DFT results

compound; symmetry; case; theory; remark; result
Ta3CN2; Cm; -; PBEsol; -; "density of electronic states g(E) within roughly 0.4 eV on either side of the Fermi level 0.232 states/eV per atom; energy relative to the Amm2 ordering -0.112 meV/atom"
WMn3O8; C2/m; on the lattice of CrMn3O8; PBE; -; "density of electronic states g(E) within roughly 0.4 eV on either side of the Fermi level 0.407 states/eV per atom; spin polarization near the Fermi level -27.43 %; maximum local spin moment 2.450 μB"
Fe2IrPd; P4/mmm; +1.6% biaxial strain in the (001) plane, other dimensions held; revPBE; doubtful: the average over energy may be far from the value at the Fermi level itself, and can even change the other way; density of electronic states g(E) within roughly 0.4 eV on either side of the Fermi level 0.767 states/eV per atom
HfWSiGe; Pmmm; -; r²SCAN; -; density of electronic states g(E) within roughly 0.4 eV on either side of the Fermi level 0.481 states/eV per atom